* YScInN3 (I4mm): PBEsol mean electron mass 0.28 electron masses